1. F occupying the oxygen site in a-InGaZnO4 cooled from the melt at 270 K/ps: HISS (remark: a learned potential made the glass; not checked against measurements; the sites that gave a value needn't be typical) standard deviation σ of the site-resolved reaction energies for filling oxygen vacancies of charge 0 from ½F2 to give defects of charge +1 with the Fermi level at the bottom of the conduction band 0.44 eV, standard deviation σ of the site-resolved reaction energies for filling oxygen vacancies of charge +2 from ½F2 to give defects of charge +1 with the Fermi level at the bottom of the conduction band 0.65 eV